DFT results

SrMgGe [Pnma] by r2SCAN → average Bader volume of Sr 20.9 Å3, average Bader volume of Mg 8.6 Å3, average Bader volume of Ge 47.9 Å3
BaSrMnTe<sub>3</sub> [Cmcm] by r2SCAN+rVV10 (remark: elastically unstable) → stiffness matrix element C<sub>44</sub> -7.2 GPa, stiffness matrix element C<sub>55</sub> 20.0 GPa, stiffness matrix element C<sub>66</sub> 27.0 GPa
TlPmGeBr<sub>6</sub> [P312] by r2SCAN+rVV10 → E<sub>f</sub> -1.33 eV per atom
CsRb2HgH5 [I4/mcm] by r2SCAN → Cs 5p electron count per atom (filled states) 6.0, VBM-referenced center of mass of the occupied Cs 5p partial DOS -8.23 eV, Rb 4p electron count per atom (filled states) 6.0, VBM-referenced center of mass of the occupied Rb 4p partial DOS -10.99 eV, Hg 5d electron count per atom (filled states) 9.9, VBM-referenced center of mass of the occupied Hg 5d partial DOS -6.49 eV
MgPd<sub>4</sub>Sb [Cmmm] by r2SCAN (remark: metallic, and in good metals electrons carry most of the heat) → ratio of bulk modulus to shear modulus 5.42, longitudinal wave speed c<sub>L</sub> 4.21 km/s, transverse speed of sound 1.62 km/s, average speed of sound 1.84 km/s, Debye temperature T<sub>D</sub> 217 K, κ<sub>min</sub> 0.65 W/m·K
Nb<sub>2</sub>Ni<sub>2</sub>In [P4<sub>2</sub>/mnm] by r2SCAN → Bader partial charge averaged over Nb sites 1.01 e, Bader partial charge averaged over Ni sites -0.94 e, Bader partial charge averaged over In sites -0.15 e
BaNi<sub>2</sub>(AsO<sub>4</sub>)<sub>2</sub> [R-3] by r2SCAN+U → stiffness matrix element C<sub>11</sub> 189 GPa, stiffness matrix element C<sub>12</sub> 71.4 GPa, stiffness matrix element C<sub>13</sub> 40.6 GPa, stiffness matrix element C<sub>33</sub> 59.9 GPa, stiffness matrix element C<sub>44</sub> 45.1 GPa, stiffness matrix element C<sub>14</sub> -6.8 GPa
ScZrCoIr [F-43m] by r2SCAN → 450 nm reflectance 47 %, 550 nm reflectance 49 %, 633 nm reflectance 46 %, 650 nm reflectance 45 %
Hf5Co4 [C2/m] by r2SCAN → optical absorption per unit volume of a small spherical particle in water between 400 and 700 nm 13 μm²/μm³, optical absorption per unit volume of a small spherical particle in water between 700 and 1350 nm 4.2 μm²/μm³
RbHgGa<sub>2</sub>I<sub>8</sub> [P-3] by r2SCAN+rVV10 → spacing between the uppermost valence band and the next one of like spin 1.31 eV
RhCu<sub>6</sub>Au<sub>2</sub> [P6/mmm] by r2SCAN → principal EFG component V<sub>zz</sub> at the Rh site 4.83 ×10²¹ V/m², asymmetry parameter η of the Rh EFG tensor 0.07, principal EFG component V<sub>zz</sub> at the Cu site 2.01 ×10²¹ V/m², asymmetry parameter η of the Cu EFG tensor 0.33, magnitude of the Cu quadrupole coupling constant 10.7 MHz, highest-frequency Cu NQR line 5.43 MHz
La4Sb2PSe [P2/m] by r2SCAN+rVV10 → occupied Sb 5p band center relative to the Fermi level -2.12 eV, P 3p electron count per atom (filled states) 3.9, occupied P 3p band center relative to the Fermi level -2.54 eV, Se 4p electron count per atom (filled states) 4.5, occupied Se 4p band center relative to the Fermi level -4.15 eV